{"formula": "Rh₂Co₄Ni", "sg": "Imm2, orthorhombic", "case": "-2.4% biaxial strain parallel to (100), zero out-of-plane strain", "xc": "PBE", "density of states within about 0.2 eV of the Fermi energy [states/eV per atom]": 1.292, "near-E_F spin polarization [%]": -30.77, "maximum atom-resolved spin moment [Bohr magnetons]": 1.761, "strain energy E_s [meV atom⁻¹]": 23.06, "average in-plane stress (tensile positive) [GPa]": -13.74}